r²SCAN+D3(BJ) run on rhombohedral As3Se2 [R-3m, no. 166], V_As^{0} defect (3-fold site), As-rich limit, 35-atom supercell finished: E_f = 0.73 eV